{"compound": "low-density amorphous InGaZnO4 (4.75 g/cm³)", "system": "Zn atom (bonded to 3 O and 1 H; to 4 O without the defect; 1.97 Å from the defect) at an O vacancy holding one H (charge +1; as H on metal; the missing O was bonded to 1 In and 3 Zn; nearest metals Zn at 1.9 Å, In at 1.9 Å, Zn at 2.0 Å, Zn at 3.1 Å and Zn at 3.2 Å)", "method": "HSE06 on r2SCAN geometries", "remark": "such values missed their lab check; a learned potential made the glass", "nuclear quadrupole coupling constant C_Q of ⁶⁷Zn [MHz]": -35.7}